| compound | space group | functional | result |
|---|---|---|---|
| monoclinic C13H9BrOS | P21 | HSE | calculated band-gap energy 2.93 eV |
| monoclinic cesium silver osmium chloride CsAgOsCl6 | C2 | r2SCAN+rVV10 | absolute value of the spin moment μ_S at the Os site (SOC included) 1.06 Bohr magnetons |
| tetragonal lithium manganese vanadium fluoride LiMnVF6 | P42nm | HSE | maximum absolute site-projected moment within Mn spheres 4.25 Bohr magnetons; maximum absolute site-projected moment within V spheres 1.54 Bohr magnetons |
| cubic La6Mg23 intermetallic | Fm-3m | r²SCAN | electric field gradient (EFG) V_zz at lanthanum nuclei 10.1 ×10²¹ V/m²; La-site field-gradient asymmetry parameter 0.00; magnitude of the La quadrupole coupling constant 50.1 MHz; highest-frequency La NQR line 10.7 MHz |
| rhombohedral magnesium manganese oxide MgMn4O8 | R-3m | r2SCAN+U | avg. Bader vol. (Mg) 4.5 Å³; avg. Bader vol. (Mn) 7.8 Å³; avg. Bader vol. (O) 14.1 Å³ |
| trigonal niobium chromium gallium carbide NbCrGaC | P-3m1 | r²SCAN | lightness in the CIE L*a*b* color space 78; CIELAB a* (+ red, − green) -2; color parameter b* 2; chroma C* 3 |
| monoclinic Ba2ZnSbP | P21/m | r2SCAN+rVV10 | magnitude of the Sb quadrupole coupling constant 143 MHz; highest-frequency Sb NQR line 39.3 MHz; electric field gradient (EFG) V_zz at phosphorus nuclei -3.63 ×10²¹ V/m²; P-site field-gradient asymmetry parameter 0.92 |
| LaIn3Bi2 | C2/c | r2SCAN+rVV10 | interband ε_2 at 0.5 eV 122; interband ε_2 at 0.75 eV 85; interband ε_2 at 1 eV 60; interband ε_2 at 1.25 eV 49; interband ε_2 at 1.5 eV 42; interband ε_2 at 2 eV 25 |
| monoclinic lithium aluminum niobium oxide Li4AlNbO6 | C2 | r²SCAN | avg. Bader vol. (Li) 2.9 Å³; avg. Bader vol. (Al) 3.2 Å³; avg. Bader vol. (Nb) 8.6 Å³; avg. Bader vol. (O) 13.7 Å³ |
| Sc4PdPt2 | R-3m | r²SCAN | Fermi-level density of states 0.51 per eV per atom |
| monoclinic strontium uranium nitride Sr3UN4 | P2/c | r2SCAN shifted to the HSE06 gap | calculated absorption onset energy minus bandgap 0.19 eV; absorption threshold for vertical transitions at α = 10 μm⁻¹ 3.17 eV; absorption coefficient at 589 nm from direct transitions 0.00 per μm; η_max of an ideal 0.5 μm thick solar cell (direct transitions only) 7.0 % |
| LiAl2(OH)6Br | P63/mcm | r2SCAN+rVV10 shifted to the HSE06 gap | absorption threshold for vertical transitions at α = 1 μm⁻¹ 5.95 eV; calculated absorption onset energy minus bandgap 0.02 eV; absorption threshold for vertical transitions at α = 10 μm⁻¹ 6.57 eV; absorption coefficient at 589 nm from direct transitions 0.00 per μm; η_max of an ideal 0.5 μm thick solar cell (direct transitions only) 0.0 % |
| Pd14PtIn | Amm2 | r²SCAN | mean atomic volume 15.2 Å3/atom |
| orthorhombic Ti5Pd4In intermetallic | Pmmm | r²SCAN | C44 74.6 GPa; C55 26.4 GPa; C66 83.0 GPa |
| orthorhombic manganese nickel arsenide Mn2Ni5As3 | Cmc21 | r²SCAN | occupation n_4p per As atom 4.0; As 4p-band center vs. E_F (occupied states) -5.25 eV |
| Nb4VSi3 | I4/mcm | r²SCAN | net spin moment 0.00 μB/atom |
| tetragonal BaPtGa6 intermetallic | P4/mmm | r²SCAN | first-neighbor distance r(Ga–Ga) 2.57 Å; NN Pt–Ga separation 2.60 Å; NN Ba–Ga separation 3.41 Å |
| β-KSiH3 | Pnma | r²SCAN | electron effective mass 0.76 m_0 |
| monoclinic KCuTiSeS2 | P21/m | r²SCAN | interband ε_2 at 3 eV 3.6; interband ε_2 at 5 eV 6.1 |
| monoclinic yttrium hafnium aluminum nitride Y2Hf4Al3N3 | C2/c | r²SCAN | saturation magnetisation μ_0M_s 0.025 T; Fermi-level spin polarization 26 % |
| KLa2RuO6 | P21/c | r²SCAN | NN Ru–O separation 1.94 Å; NN La–O separation 2.38 Å; NN K–O separation 2.48 Å |
| KMgFe(PO4)2 | P21/c | HSE | calculated smallest direct gap 4.04 eV |
| cubic palladium tin sulfide Pd3Sn2S2 | I213 | r²SCAN | N(E_F) with SOC 0.35 per eV per atom |
| monoclinic Y3NiRh intermetallic | P21/m | r²SCAN | Fermi-level density of states 0.70 per eV per atom |